Simulation summary

LiAg2Si in Fm-3m | MACE-MPA-0 (machine-learned potential) (remark: without LO-TO splitting) | top optical phonon: 341 cm⁻¹